First-principles data

NbHfSTe3 in P3m1, at the lattice parameters of NbReSTe3 by vdW-DF-cx -> D(E) averaged from about 0.2 eV below to about 0.2 eV above E$_{F}$ 0.968 states/eV per atom